Formula  Case  Functional  Remark  Total energy referenced to the AbA BaB-stacked structure [meV per unit cell]  Interlayer separation measured between the facing planes of atoms [Å]
a bilayer of H-WSTe (S-W-Te from the bottom) midway between AbA BaB and AbA CbC stacking  sites lettered from the bottom, anions in capitals  optB86b-vdW  not checked against measurements; rough, as the gap is nearly or fully closed; sensitive to the choice of valence shells  28.21  3.389
bilayer of H-WSeTe (Te-W-Se from the bottom) on H-WSeTe (Se-W-Te from the bottom) in AbA AcA stacking  stacking written from the bottom layer up, anion sites capitalized  optB86b-vdW  not checked against measurements; sensitive to the choice of valence shells  91.08  4.142